Formula  Space group  Case  Functional  Remark  Electron affinity [eV]
Sb2S3 (21-1)  P2_1/m, monoclinic  terminated by Sb2S3 over Sb2S3, from the bulk band edges  r2SCAN+rVV10  -  4.1
Ti2Pt2GaSb (101)  I-42d, tetragonal  terminated by Pt over TiSb, Pt and TiGa, from the bulk band edges  r2SCAN  -  3.7
CuInSeS (101)  I2_12_12_1, orthorhombic  terminated by S over In, from the bulk band edges  r2SCAN  -  5.1
Ge7Si25  P1  (02-3) surface, ending in Ge2Si14 over Ge5Si11, from the bulk band edges  HSE06  -  4.1
VFe4AlSi2 (0001)  R-3m, rhombohedral  terminated by half a plane of Fe over Si, from the bulk band edges  HSE06  -  3.0
Bi2NiMnO6  P21/c  (010) surface, ending in O over O, from the bulk band edges  HSE06  -  4.3
TlNdP2S7  P21/c  (010) surface, ending in S over TlS, from the bulk band edges  HSE06  4f levels left out  3.0
Mg6HfS8 (210)  Fm-3m, cubic  terminated by HfS2 (out of Mg2HfS4) over Mg4S4, from the bulk band edges  r2SCAN  -  3.3